First-principles data

According to DFT (r2SCAN), Bi3NbO7 (space group C2221) has an electron density-of-states effective mass of 0.79 m_0, a N_c at room temperature of 1.8e+19 per cm³, a splitting between the lowest and second-lowest conduction bands of 0.29 eV, an effective mass of holes of 2.5 m_0, a density of states effective mass of holes of 5.6 m_0 and a valence-band effective DOS at room temperature of 3.3e+20 per cm³.

According to r²SCAN+rVV10, rhombohedral CuRbCl2 (space group R-3m) has an electron density-of-states effective mass of 0.67 m_0, a N_c at room temperature of 1.4e+19 per cm³, a splitting between the lowest and second-lowest conduction bands of 2.93 eV, an effective mass of holes of 16 m_0, a density of states effective mass of holes of 21 m_0 and a valence-band effective DOS at room temperature of 2.4e+21 per cm³.

At the r²SCAN+rVV10 level, monoclinic AmRb2Br6 (space group C2/m) shows an electron density-of-states effective mass of 3.4 m_0, a N_c at room temperature of 1.5e+20 per cm³, a splitting between the lowest CB and the next like-spin CB of 0.05 eV, a separation between the spin-up and spin-down conduction band minima of 2.55 eV, an effective mass of holes of 1.9 m_0 and a density of states effective mass of holes of 1.7 m_0.

According to DFT (r2SCAN), hexagonal DyO3H3 (space group P6_3/m) has an electron density-of-states effective mass of 0.58 m_0, a N_c at room temperature of 1.1e+19 per cm³, a splitting between the lowest and second-lowest conduction bands of 1.84 eV, an effective mass of holes of 1.3 m_0, a density of states effective mass of holes of 1.4 m_0 and a valence-band effective DOS at room temperature of 4.2e+19 per cm³.

According to DFT (r2SCAN), trigonal Ag2GdPrO4 (space group P-3m1) has an electron density-of-states effective mass of 0.66 m_0, a N_c at room temperature of 1.4e+19 per cm³, a splitting between the lowest CB and the next like-spin CB of 0.40 eV, an effective mass of holes of 3.4 m_0, a density of states effective mass of holes of 11 m_0 and a valence-band effective DOS at room temperature of 9.2e+20 per cm³.

According to DFT (r2SCAN), Ga12SrO19 magnetoplumbite has an electron density-of-states effective mass of 0.28 m_0, a N_c at room temperature of 3.8e+18 per cm³, a splitting between the lowest and second-lowest conduction bands of 0.29 eV, an effective mass of holes of 2.9 m_0, a density of states effective mass of holes of 3.2 m_0 and a valence-band effective DOS at room temperature of 1.4e+20 per cm³.

At the DFT (r2SCAN) level, trigonal Rh2SrO6 (space group P-31m) shows an electron density-of-states effective mass of 5.3 m_0, a N_c at room temperature of 3e+20 per cm³, a splitting between the lowest CB and the next like-spin CB of 0.00 eV, an effective mass of holes of 3.2 m_0, a density of states effective mass of holes of 6.3 m_0 and a valence-band effective DOS at room temperature of 4e+20 per cm³.

According to r²SCAN+U, monoclinic SnNiTl2O6 (space group C2) has an electron density-of-states effective mass of 0.19 m_0, a N_c at room temperature of 2.1e+18 per cm³, a splitting between the lowest CB and the next like-spin CB of 2.28 eV, an effective mass of holes of 3.3 m_0, a density of states effective mass of holes of 5.7 m_0 and a valence-band effective DOS at room temperature of 3.4e+20 per cm³.

According to DFT (r2SCAN), triclinic Mo2YLiO8 (space group P-1) has an electron density-of-states effective mass of 17 m_0, a N_c at room temperature of 1.7e+21 per cm³, a splitting between the lowest and second-lowest conduction bands of 0.00 eV, an effective mass of holes of 6.1 m_0, a density of states effective mass of holes of 11 m_0 and a valence-band effective DOS at room temperature of 8.6e+20 per cm³.

According to r²SCAN+rVV10, rhombohedral SnMgAcBr (space group R-3m) has an electron density-of-states effective mass of 1.4 m_0, a N_c at room temperature of 4e+19 per cm³, a splitting between the lowest and second-lowest conduction bands of 0.32 eV, an effective mass of holes of 1.2 m_0, a density of states effective mass of holes of 2.3 m_0 and a valence-band effective DOS at room temperature of 8.6e+19 per cm³.

At the DFT (r2SCAN) level, NZP-type RbHf2P3O12 shows an electron density-of-states effective mass of 4.3 m_0, a N_c at room temperature of 2.2e+20 per cm³, a splitting between the lowest and second-lowest conduction bands of 0.00 eV, an effective mass of holes of 3.1 m_0, a density of states effective mass of holes of 3.0 m_0 and a valence-band effective DOS at room temperature of 1.3e+20 per cm³.

At the r²SCAN+rVV10 level, PtB2S4O16 (space group P-1) shows an electron density-of-states effective mass of 27 m_0, a N_c at room temperature of 3.5e+21 per cm³, a splitting between the lowest and second-lowest conduction bands of 2.25 eV, an effective mass of holes of 31 m_0, a density of states effective mass of holes of 20 m_0 and a valence-band effective DOS at room temperature of 2.2e+21 per cm³.

According to DFT (r2SCAN), hexagonal GaFeGd3S7 (space group P6_3) has an electron density-of-states effective mass of 6.4 m_0, a N_c at room temperature of 4.1e+20 per cm³, a splitting between the lowest CB and the next like-spin CB of 0.19 eV, a separation between the spin-up and spin-down conduction band minima of 0.01 eV, an effective mass of holes of 4.2 m_0 and a density of states effective mass of holes of 4.0 m_0.

At the DFT (r2SCAN) level, triclinic W2AgYO8 (space group P1) shows an electron density-of-states effective mass of 3.0 m_0, a N_c at room temperature of 1.3e+20 per cm³, a splitting between the lowest and second-lowest conduction bands of 0.45 eV, an effective mass of holes of 3.7 m_0, a density of states effective mass of holes of 4.9 m_0 and a valence-band effective DOS at room temperature of 2.7e+20 per cm³.

At the DFT (r2SCAN) level, keatite (SiO2) (space group P43212) shows an electron density-of-states effective mass of 0.53 m_0, a N_c at room temperature of 9.7e+18 per cm³, a splitting between the lowest and second-lowest conduction bands of 1.91 eV, an effective mass of holes of 6.9 m_0, a density of states effective mass of holes of 17 m_0 and a valence-band effective DOS at room temperature of 1.8e+21 per cm³.

According to DFT (r2SCAN), Na3TbEr2S6 (space group C2/m) has an electron density-of-states effective mass of 1.4 m_0, a N_c at room temperature of 4.1e+19 per cm³, a splitting between the lowest and second-lowest conduction bands of 0.43 eV, an effective mass of holes of 0.99 m_0, a density of states effective mass of holes of 1.9 m_0 and a valence-band effective DOS at room temperature of 6.7e+19 per cm³.